Calculated properties

1. orthorhombic Y₃AlS₆ (No. 36): DFT (r2SCAN) number of electrons in occupied 4d states per Y atom 1.7, number of electrons in occupied 3p states per Al atom 1.6, number of electrons in occupied 3p states per S atom 4.8, S 3p-band center vs. VBM (occupied states) -1.96 eV
2. tetragonal Ba₇Bi₂AsO₂ (No. 139): r2SCAN+rVV10 absorption cross section per particle volume (C_abs/V) for a small sphere immersed in water, 400 to 700 nm 11 μm²/μm³, absorption cross section per particle volume (C_abs/V) for a small sphere immersed in water, 700 to 1350 nm 4.4 μm²/μm³